{"formula": "Mg2Zn2Te3Se", "sg": "R3m, rhombohedral", "xc": "MACE-MPA-0 (machine-learned potential)", "remark": "doubtful: the cell and its end members may not have kept one structure", "ΔE_mix vs. R3m MgZnSe2 and R3m MgZnTe2 [meV atom⁻¹]": 42.85}